Computed values

According to AMSET without the carriers' screening of phonons (r2SCAN's bands fitted to HSE06's, with spin-orbit coupling), LaBi3Te6 in C2/m (temperature: 900, bands: hse06, carriers: electrons, doping: 19) has a Fröhlich scattering fraction for electrons in the impurity-free crystal at 900 K of 92 %, a 1/τ_POP (electrons, pure crystal, 900 K) of 203.9 per ps and an AMSET thermopower at n = 10¹⁹ cm⁻³ and T = 900 K of -278 μV/K.
According to AMSET without the carriers' screening of phonons (r2SCAN's bands fitted to HSE06's, with spin-orbit coupling), rhombohedral Bi₂SnMg₄Ca in R3̄m, no. 166 (temperature: 900, bands: hse06, carriers: electrons, doping: 19) has a Fröhlich scattering fraction for electrons in the impurity-free crystal at 900 K of 85 %, a 1/τ_POP (electrons, pure crystal, 900 K) of 93.9 per ps, an n-type electrical conductivity from AMSET at a carrier density of 10¹⁹ cm⁻³ and T = 900 K of 125 S/cm and an AMSET thermopower at n = 10¹⁹ cm⁻³ and T = 900 K of -277 μV/K.
At the AMSET without the carriers' screening of phonons (r2SCAN's bands fitted to HSE06's, with spin-orbit coupling) level, monoclinic Mo₄Lu₂O₁₅ in P2₁/c, no. 14 shows a Fröhlich scattering fraction for electrons in the impurity-free crystal at 900 K of 98 %, an AMSET n-type PF_best/PF_worst at 900 K and the optimal doping for the best axis of 1.4, a (S²σ)_max along the best-performing axis (n-type, T = 900 K, AMSET) of 0.2 μW/(cm K²), an n-type electrical conductivity from AMSET at a carrier density of 10¹⁹ cm⁻³ and T = 900 K of 0.00 S/cm and a μn from AMSET at 900 K and 10¹⁹ electrons/cm³ of 0.0 cm2/V·s.
At the AMSET without the carriers' screening of phonons (r2SCAN's bands fitted to HSE06's, with spin-orbit coupling) level, monoclinic ScSe₂ in C2/m, no. 12 shows a Fröhlich scattering fraction for electrons in the impurity-free crystal at 900 K of 98 %, an AMSET n-type PF_best/PF_worst at 900 K and the optimal doping for the best axis of 3.5, a (S²σ)_max along the best-performing axis (n-type, T = 900 K, AMSET) of 25.2 μW/(cm K²), an n-type electrical conductivity from AMSET at a carrier density of 10¹⁹ cm⁻³ and T = 900 K of 20 S/cm and a μn from AMSET at 900 K and 10¹⁹ electrons/cm³ of 13 cm2/V·s.
According to AMSET without the carriers' screening of phonons (r2SCAN's bands fitted to HSE06's, with spin-orbit coupling), orthorhombic HfCuTlS₃ in Pnma, no. 62 has a Fröhlich scattering fraction for electrons in the impurity-free crystal at 900 K of 97 %, an AMSET n-type PF_best/PF_worst at 900 K and the optimal doping for the best axis of 31.9, a (S²σ)_max along the best-performing axis (n-type, T = 900 K, AMSET) of 16.6 μW/(cm K²), an n-type electrical conductivity from AMSET at a carrier density of 10¹⁹ cm⁻³ and T = 900 K of 4 S/cm and a μn from AMSET at 900 K and 10¹⁹ electrons/cm³ of 2 cm2/V·s.
At the AMSET without the carriers' screening of phonons (r2SCAN's bands fitted to HSE06's, with spin-orbit coupling) level, tetragonal MgAg₂GeTe₄ in I4̄, no. 82 (temperature: 900, bands: hse06, carriers: electrons, doping: 19) shows a Fröhlich scattering fraction for electrons in the impurity-free crystal at 900 K of 81 %, a 1/τ_POP (electrons, pure crystal, 900 K) of 78.0 per ps and an AMSET thermopower at n = 10¹⁹ cm⁻³ and T = 900 K of -375 μV/K.
At the AMSET without the carriers' screening of phonons (r2SCAN's bands fitted to HSE06's, with spin-orbit coupling) level, orthorhombic CuNaSb₂ in Pna2₁, no. 33 (temperature: 900, bands: hse06, carriers: electrons, doping: 19) shows a Fröhlich scattering fraction for electrons in the impurity-free crystal at 900 K of 76 %, a 1/τ_POP (electrons, pure crystal, 900 K) of 34.3 per ps and an AMSET thermopower at n = 10¹⁹ cm⁻³ and T = 900 K of -403 μV/K.
According to AMSET without the carriers' screening of phonons (r2SCAN's bands fitted to HSE06's, with spin-orbit coupling), MgCd7Te16 in P-4 has a Fröhlich scattering fraction for electrons in the impurity-free crystal at 900 K of 92 %, an AMSET n-type PF_best/PF_worst at 900 K and the optimal doping for the best axis of 1.9, a (S²σ)_max along the best-performing axis (n-type, T = 900 K, AMSET) of 21.5 μW/(cm K²), an n-type electrical conductivity from AMSET at a carrier density of 10¹⁹ cm⁻³ and T = 900 K of 22 S/cm and a μn from AMSET at 900 K and 10¹⁹ electrons/cm³ of 13 cm2/V·s.
According to AMSET without the carriers' screening of phonons (r2SCAN's bands fitted to HSE06's, with spin-orbit coupling), monoclinic zinc diarsenide (temperature: 900, bands: hse06, carriers: electrons, doping: 19) has a Fröhlich scattering fraction for electrons in the impurity-free crystal at 900 K of 87 %, a 1/τ_POP (electrons, pure crystal, 900 K) of 36.2 per ps, an n-type electrical conductivity from AMSET at a carrier density of 10¹⁹ cm⁻³ and T = 900 K of 149 S/cm and an AMSET thermopower at n = 10¹⁹ cm⁻³ and T = 900 K of -316 μV/K.
At the AMSET without the carriers' screening of phonons (r2SCAN's bands fitted to HSE06's, with spin-orbit coupling) level, tetragonal Mg₆As₃P in P4₂/nmc, no. 137 shows a Fröhlich scattering fraction for electrons in the impurity-free crystal at 900 K of 98 %, an AMSET n-type PF_best/PF_worst at 900 K and the optimal doping for the best axis of 1.3, a (S²σ)_max along the best-performing axis (n-type, T = 900 K, AMSET) of 10.9 μW/(cm K²), an n-type electrical conductivity from AMSET at a carrier density of 10¹⁹ cm⁻³ and T = 900 K of 36 S/cm and a μn from AMSET at 900 K and 10¹⁹ electrons/cm³ of 22 cm2/V·s.
At the AMSET without the carriers' screening of phonons (r2SCAN's bands fitted to HSE06's, with spin-orbit coupling) level, Mg3BiSb5 in I212121 shows a Fröhlich scattering fraction for electrons in the impurity-free crystal at 900 K of 80 %, an AMSET n-type PF_best/PF_worst at 900 K and the optimal doping for the best axis of 2.1, a (S²σ)_max along the best-performing axis (n-type, T = 900 K, AMSET) of 62.7 μW/(cm K²), an n-type electrical conductivity from AMSET at a carrier density of 10¹⁹ cm⁻³ and T = 900 K of 77 S/cm and a μn from AMSET at 900 K and 10¹⁹ electrons/cm³ of 48 cm2/V·s.
According to AMSET without the carriers' screening of phonons (r2SCAN's bands fitted to HSE06's, with spin-orbit coupling), tetragonal GaInAg₂Te₄ in I4̄, no. 82 (temperature: 900, bands: hse06, carriers: electrons, doping: 19) has a Fröhlich scattering fraction for electrons in the impurity-free crystal at 900 K of 88 %, a 1/τ_POP (electrons, pure crystal, 900 K) of 42.6 per ps, an n-type electrical conductivity from AMSET at a carrier density of 10¹⁹ cm⁻³ and T = 900 K of 273 S/cm and an AMSET thermopower at n = 10¹⁹ cm⁻³ and T = 900 K of -162 μV/K.
At the AMSET without the carriers' screening of phonons (r2SCAN's bands fitted to HSE06's, with spin-orbit coupling) level, wurtzite aluminum antimonide in P6₃mc, no. 186 (temperature: 900, bands: hse06, carriers: electrons, doping: 19) shows a Fröhlich scattering fraction for electrons in the impurity-free crystal at 900 K of 54 %, a 1/τ_POP (electrons, pure crystal, 900 K) of 37.4 per ps, an n-type electrical conductivity from AMSET at a carrier density of 10¹⁹ cm⁻³ and T = 900 K of 94 S/cm and an AMSET thermopower at n = 10¹⁹ cm⁻³ and T = 900 K of -516 μV/K.
At the AMSET without the carriers' screening of phonons (r2SCAN's bands fitted to HSE06's, with spin-orbit coupling) level, Ag2AlBO4 in I-4 shows a Fröhlich scattering fraction for electrons in the impurity-free crystal at 900 K of 98 %, an AMSET n-type PF_best/PF_worst at 900 K and the optimal doping for the best axis of 1.2, a (S²σ)_max along the best-performing axis (n-type, T = 900 K, AMSET) of 3.1 μW/(cm K²), an n-type electrical conductivity from AMSET at a carrier density of 10¹⁹ cm⁻³ and T = 900 K of 14 S/cm and a μn from AMSET at 900 K and 10¹⁹ electrons/cm³ of 9 cm2/V·s.
According to AMSET without the carriers' screening of phonons (r2SCAN's bands fitted to HSE06's, with spin-orbit coupling), orthorhombic GaAgTeS in Pna2₁, no. 33 (temperature: 900, bands: hse06, carriers: electrons, doping: 19) has a Fröhlich scattering fraction for electrons in the impurity-free crystal at 900 K of 91 %, a 1/τ_POP (electrons, pure crystal, 900 K) of 78.8 per ps and an AMSET thermopower at n = 10¹⁹ cm⁻³ and T = 900 K of -203 μV/K.
According to AMSET without the carriers' screening of phonons (r2SCAN's bands fitted to HSE06's, with spin-orbit coupling), orthorhombic LaNa₆Sb₃ in Immm, no. 71 has a Fröhlich scattering fraction for electrons in the impurity-free crystal at 900 K of 99 %, an AMSET n-type PF_best/PF_worst at 900 K and the optimal doping for the best axis of 9.7, a (S²σ)_max along the best-performing axis (n-type, T = 900 K, AMSET) of 11.4 μW/(cm K²), an n-type electrical conductivity from AMSET at a carrier density of 10¹⁹ cm⁻³ and T = 900 K of 14 S/cm and a μn from AMSET at 900 K and 10¹⁹ electrons/cm³ of 9 cm2/V·s.